DFT results

Crystal  Theory  Remark  Result
Pt(111)/ZnTiO3(10−14)  r²SCAN+rVV10 with HSE06 band edges  -  electron Schottky barrier 2.16 eV
GaN(000-1) covered by Fe3Pt  r²SCAN with HSE06 band edges  this method failed its lab check  electron Schottky barrier 1.61 eV; hole Schottky barrier 1.55 eV
Cmcm ZrSi2(001) on I41/amd TiO2(112)  r²SCAN+rVV10 with HSE06 band edges  this method failed a lab check: a barrier's change between two metals on one substrate  electron Schottky barrier 0.14 eV; hole Schottky barrier 3.45 eV
cubic CuS2(100) on top of tetragonal ZnSnSb2(100)  r²SCAN+rVV10 with HSE06 band edges  this method failed a lab check: a barrier's change between two metals on one substrate  electron Schottky barrier 0.36 eV; hole Schottky barrier 0.00 eV
tetragonal In(110) on top of orthorhombic YAlO3(100)  r²SCAN+rVV10 with HSE06 band edges  this method failed a lab check: a barrier's change between two metals on one substrate  electron Schottky barrier 2.79 eV; hole Schottky barrier 4.57 eV
Ti3C2Cl2 contact to 1L GaSe  r²SCAN+rVV10 with HSE06 band edges  this method failed a lab check: a barrier's change between two contacts, against spectra  electron Schottky barrier 1.25 eV; hole Schottky barrier 1.738 eV
4H-SiC(000-1) covered by AuSb2  r²SCAN with HSE06 band edges  this method failed its lab check  electron Schottky barrier 1.21 eV; hole Schottky barrier 1.93 eV
Be(0001)/Ti-terminated PbTiO3(100)  r²SCAN+rVV10 with HSE06 band edges  -  electron Schottky barrier 0.78 eV
GaN(000-1) covered by Ga  r²SCAN with HSE06 band edges  this method failed its lab check  electron Schottky barrier 1.04 eV; hole Schottky barrier 2.11 eV
trigonal Sb2Te(0001) on top of cubic MgSc2S4(110)  r²SCAN+rVV10 with HSE06 band edges  this method failed a lab check: a barrier's change between two metals on one substrate  electron Schottky barrier 0.19 eV; hole Schottky barrier 2.41 eV
RhTe2 contact to 1L InSe  r²SCAN+rVV10 with HSE06 band edges  this method failed a lab check: a barrier's change between two contacts, against spectra  electron Schottky barrier 0.839 eV; hole Schottky barrier 1.573 eV
AlN(0001) covered by HfIr3  r²SCAN with HSE06 band edges  this method failed its lab check  electron Schottky barrier 2.94 eV; hole Schottky barrier 2.67 eV
cubic PaN(100) on top of tetragonal SrWO4(001)  r²SCAN+rVV10 with HSE06 band edges  this method failed a lab check: a barrier's change between two metals on one substrate  electron Schottky barrier 0.58 eV; hole Schottky barrier 5.37 eV
P63/mmc Ti2AlC(0001) on P43212 ZnP2(001)  r²SCAN+rVV10 with HSE06 band edges  this method failed a lab check: a barrier's change between two metals on one substrate  electron Schottky barrier 0.89 eV; hole Schottky barrier 1.23 eV
6H-SiC(000-1) covered by CuAl2  r²SCAN with HSE06 band edges  this method failed its lab check  electron Schottky barrier 2.11 eV; hole Schottky barrier 0.80 eV
c-BN(110) covered by RuGa  r²SCAN with HSE06 band edges  this method failed its lab check  electron Schottky barrier 2.69 eV; hole Schottky barrier 3.09 eV
Si(110) covered by WIr  r²SCAN with HSE06 band edges  this method failed its lab check  electron Schottky barrier 0.50 eV; hole Schottky barrier 0.62 eV
cubic Ta3Al2C(100) on top of monoclinic LaNbO4(110)  r²SCAN+rVV10 with HSE06 band edges  this method failed a lab check: a barrier's change between two metals on one substrate  electron Schottky barrier 0.94 eV; hole Schottky barrier 4.33 eV
AlN(10-10) covered by ScRu  r²SCAN with HSE06 band edges  this method failed its lab check  electron Schottky barrier 2.23 eV; hole Schottky barrier 3.38 eV
hexagonal VB2(10-11) on top of hexagonal Si3N4(10-10)  r²SCAN+rVV10 with HSE06 band edges  this method failed a lab check: a barrier's change between two metals on one substrate  electron Schottky barrier 3.11 eV; hole Schottky barrier 2.68 eV
InAs(110) covered by ScRu  r²SCAN with HSE06 band edges  this method failed its lab check  electron Schottky barrier -0.55 eV; hole Schottky barrier 0.80 eV
orthorhombic YGe(010) on top of orthorhombic In4Se3(010)  r²SCAN+rVV10 with HSE06 band edges  this method failed a lab check: a barrier's change between two metals on one substrate  electron Schottky barrier -0.15 eV; hole Schottky barrier 0.78 eV
ScB2 on ZnS(110)  r²SCAN with HSE06 band edges  this method failed its lab check  electron Schottky barrier 1.39 eV; hole Schottky barrier 1.96 eV
amorphous Nb0.7Y0.3O2.2 on InGaAs2  r²SCAN with hybrid band edges  a learned potential made the glass; this method failed its lab check  conduction band offset (CBO, Nb0.7Y0.3O2.2 minus InGaAs2) 1.833 eV; valence band offset (VBO, barrier for holes from InGaAs2 into Nb0.7Y0.3O2.2) 3.016 eV
AlGaAs2(110) covered by Sc3CoC4  r²SCAN with HSE06 band edges  this method failed its lab check  electron Schottky barrier 0.59 eV; hole Schottky barrier 1.15 eV
Ir(111)/MgAl2O4(001)  r²SCAN+rVV10 with HSE06 band edges  -  electron Schottky barrier 4.04 eV
P63/mmc Er(0001) on R-3c PrAlO3(0001)  r²SCAN+rVV10 with HSE06 band edges  this method failed a lab check: a barrier's change between two metals on one substrate; 4f levels left out  electron Schottky barrier 1.15 eV; hole Schottky barrier 4.30 eV
hexagonal MoP(10-11) on top of cubic CrN(100)  r²SCAN+rVV10 with HSE06 band edges  this method failed a lab check: a barrier's change between two metals on one substrate  electron Schottky barrier 0.44 eV; hole Schottky barrier 1.18 eV
CuPd(110)/ScN(001)  r²SCAN+rVV10 with HSE06 band edges  -  electron Schottky barrier 0.03 eV
ZnSe(001) covered by Ni5Ga3  r²SCAN with HSE06 band edges  this method failed its lab check  electron Schottky barrier 1.19 eV; hole Schottky barrier 1.10 eV
Fm-3m GdSb(100) on P-3m1 Ge2Sb2Te5(0001)  r²SCAN+rVV10 with HSE06 band edges  this method failed a lab check: a barrier's change between two metals on one substrate; 4f levels left out  electron Schottky barrier -0.10 eV; hole Schottky barrier 0.43 eV
GaAs(110) covered by MoPt2Si3  r²SCAN with HSE06 band edges  this method failed its lab check  electron Schottky barrier 0.83 eV; hole Schottky barrier 0.40 eV